PBEsol run on orthorhombic PdPtSi2 (No. 31) finished: volume = 14.7 Å³ per atom
r²SCAN run on Ta2Rh2In (I4/mmm) finished: volume = 16.9 Å³ per atom
r2SCAN0 run on tetragonal Li2CdSiSe4 (No. 121) finished: volume = 23.6 Å³ per atom
LDA run on rhombohedral Sb2STe2 (No. 166) finished: volume = 28.0 Å³ per atom
HSE06 run on tetragonal Ti2PdGe2 (No. 127) finished: volume = 15.6 Å³ per atom
r²SCAN run on hexagonal ordered Ba0.5Ca0.5As (No. 187) finished: volume = 31.6 Å³ per atom
BEEF-vdW run on orthorhombic Ti5SiCN3 (No. 44) finished: volume = 11.1 Å³ per atom
PBEsol run on orthorhombic Ni7Cu5 (No. 25) finished: volume = 10.7 Å³ per atom
r²SCAN run on Ti2As (Pnma) finished: volume = 15.9 Å³ per atom
PET-OMat-S (machine-learned potential) run on Y2Ni3Cu (P63/mmc) finished: volume = 15.7 Å³ per atom
PBEsol run on orthorhombic PdGeS (No. 29) finished: volume = 16.8 Å³ per atom
PBEsol run on monoclinic CaCuGa2Sn (No. 5) finished: volume = 20.1 Å³ per atom